{"compound": "FeRh2B", "space_group": "Pnma", "method": "r2SCAN", "magnitude of e²qQ/h at the B site [MHz]": 0.207, "highest NQR transition frequency for B [MHz]": 0.117}
{"compound": "Ba2ZnSnN", "space_group": "P21/m", "method": "r²SCAN+rVV10", "nearest-neighbour bond length d(Zn–N) [Å]": 1.91, "nearest-neighbour bond length d(Zn–Sn) [Å]": 2.67, "nearest-neighbour bond length d(Ba–N) [Å]": 2.69}
{"compound": "Sr2PtZnN", "space_group": "P21/m", "method": "r2SCAN", "Zn-site V_zz [×10²¹ V/m²]": -13.3, "η_Q(Zn)": 0.88, "magnitude of e²qQ/h at the Zn site [MHz]": 39.3, "highest NQR transition frequency for Zn [MHz]": 10.6, "N-site V_zz [×10²¹ V/m²]": 2.37, "η_Q(N)": 0.46}
{"compound": "Mg2Sc3TiS8", "space_group": "R-3m", "method": "r2SCAN", "3d-projected electron count per Sc site in the occupied bands": 1.6, "3d-projected electron count per Ti site in the occupied bands": 2.6, "titanium 3d band centre (filled states only, valence band top at zero) [eV]": -2.62, "3p-projected electron count per S site in the occupied bands": 5.0, "sulfur 3p band centre (filled states only, valence band top at zero) [eV]": -3.47}